Calculated properties

crystal & space group & case & method & result & experiment \\
\hline
Na3Al2Sn2Bi & Cmc21 & - & r2SCAN+rVV10 & density 4.39 g/cm³; energy above competing phases 95 meV/atom; cohesive energy 2.71 eV/atom; states at Fermi level 0.236 per eV per atom & - \\
ZrTa2Si & P4/mmm & no spin & PBE & density 10.84 g/cm³; cohesive energy 7.25 eV/atom; states at Fermi level 0.73 per eV per atom & - \\
NiO & Fm-3m & - & r2SCAN & density 6.88 g/cm³; energy above competing phases -98 meV/atom; cohesive energy 4.91 eV/atom & density 6.898 g/cm³ (bunsenite, 298 K), cohesive energy 915 kJ/mol, or 4.74 eV per atom (heats of formation) \\
FeNa5S4 & P21/m & - & r2SCAN+rVV10 & density 2.29 g/cm³; energy above competing phases 22 meV/atom; cohesive energy 3.42 eV/atom & - \\
Zn3RhRuSr & P6/mmm & - & r2SCAN & density 7.63 g/cm³; cohesive energy 3.23 eV/atom; states at Fermi level 0.587 per eV per atom & - \\
Ru2Cs3I9 & R3m & - & r2SCAN+rVV10 & density 5.29 g/cm³; energy above competing phases 13 meV/atom; cohesive energy 2.90 eV/atom & - \\
Mn2RhPd & Fm-3m & - & PBE & density 9.13 g/cm³; energy above competing phases 99 meV/atom; cohesive energy 4.48 eV/atom; states at Fermi level 0.34 per eV per atom & - \\
BeMg2H6 & P-1 & - & r2SCAN & density 1.24 g/cm³; energy above competing phases 28 meV/atom; cohesive energy 2.54 eV/atom & - \\
magnesium alanate (MgAl2H8) & P1 & - & r2SCAN+rVV10 & density 1.31 g/cm³; energy above competing phases 74 meV/atom; cohesive energy 2.60 eV/atom & MgAl2H8 (P-3m1): density 1.1 g/cm³ \\
Bi4BaK & F-43m & - & r2SCAN & density 7.72 g/cm³; energy above competing phases 40 meV/atom; cohesive energy 2.54 eV/atom; states at Fermi level 0.39 per eV per atom & - \\
Lu2PbSe4 & C2/m & - & r2SCAN+rVV10 & density 7.26 g/cm³; energy above competing phases 21 meV/atom; cohesive energy 4.95 eV/atom & Lu2PbSe4 (orthorhombic, Pnma): density 7.8206 g/cm³ (calculated from X-ray cell) \\
Ni8VS8 & Fm-3m & - & r2SCAN & density 5.20 g/cm³; energy above competing phases -3 meV/atom; cohesive energy 4.43 eV/atom; states at Fermi level 0.48 per eV per atom & - \\
Os3Ge4As3 & I4mm & - & r2SCAN & density 10.96 g/cm³; energy above competing phases 70 meV/atom; cohesive energy 4.93 eV/atom; states at Fermi level 0.01 per eV per atom & - \\
RbFeO2 & Pna21 & - & r2SCAN+U+rVV10 & density 4.27 g/cm³; energy above competing phases -78 meV/atom & - \\
zinc nitride fluoride (Zn2NF) & I41/amd & - & r2SCAN & density 6.17 g/cm³; cohesive energy 3.10 eV/atom & - \\
spinel MnCr2S4 & Fd-3m & - & r2SCAN & density 3.70 g/cm³; energy above competing phases -43 meV/atom; cohesive energy 4.25 eV/atom & - \\
lutetium chloride (LuCl3) & P-31m & - & r2SCAN & density 3.82 g/cm³; energy above competing phases -1150 meV/atom; cohesive energy 4.62 eV/atom & LuCl3 (C2/m): density 4 g/cm³ \\
SiAsH & P213 & - & r2SCAN+rVV10 & density 3.39 g/cm³; energy above competing phases 54 meV/atom; cohesive energy 3.43 eV/atom & - \\
MoFeLiRb3O8 & P3m1 & - & r2SCAN+U & density 3.73 g/cm³; energy above competing phases 91 meV/atom & - \\
CsMnF4 & R-3 & - & r2SCAN+U+rVV10 & density 4.11 g/cm³ & - \\
Cs3KSiS4 & R3m & - & PBE & density 3.02 g/cm³; energy above competing phases 33 meV/atom; cohesive energy 3.30 eV/atom & - \\
Mn2Ca2O5 & Pbam & - & r2SCAN & density 4.41 g/cm³; energy above competing phases 7 meV/atom; cohesive energy 5.41 eV/atom & - \\
Be3CuNa2P3 & P63mc & - & r2SCAN+rVV10 & density 2.69 g/cm³; energy above competing phases 38 meV/atom; cohesive energy 3.62 eV/atom & - \\
BiAuBa2 & I4/mmm & - & r2SCAN+rVV10 & density 7.90 g/cm³; cohesive energy 3.70 eV/atom & - \\
OsSbSe & P21/c & - & r2SCAN & density 10.73 g/cm³; energy above competing phases -71 meV/atom; cohesive energy 4.64 eV/atom & density 10.89 g/cm³ (arsenopyrite type, 298 K, X-ray density) \\
CoRb2S2 & Ibam & - & PBE & density 3.41 g/cm³; energy above competing phases 43 meV/atom; cohesive energy 3.32 eV/atom & - \\
RhCoMnSi & F-43m & - & PBE & density 8.21 g/cm³; energy above competing phases 39 meV/atom; cohesive energy 5.26 eV/atom; states at Fermi level 0.26 per eV per atom & - \\
Ca4BaLi12 & P-6m2 & - & r2SCAN & density 1.25 g/cm³; cohesive energy 1.71 eV/atom; states at Fermi level 0.695 per eV per atom & - \\
half-Heusler ZnNaAs & - & - & r2SCAN+rVV10 & density 4.50 g/cm³; energy above competing phases 149 meV/atom; cohesive energy 2.34 eV/atom & - \\
Cd2Y & P-3m1 & - & r2SCAN & density 7.24 g/cm³; energy above competing phases 53 meV/atom; cohesive energy 2.42 eV/atom; states at Fermi level 0.60 per eV per atom & - \\
LiCo2P3O10 & P21/m & - & r2SCAN+U & density 3.60 g/cm³; energy above competing phases -5 meV/atom & - \\
Pt2NaP & P4/nmm & - & r2SCAN & density 9.56 g/cm³; cohesive energy 4.43 eV/atom; states at Fermi level 0.46 per eV per atom & - \\